{"compound": "In₄SnS₈ (stannum indium sulfide)", "space_group": "R3m", "method": "HSE06 hybrid DFT", "computed lowest direct bandgap [eV]": 1.37, "expt.": "In4SnS8 (Fd-3m): band gap 2.0 eV (approximate)"}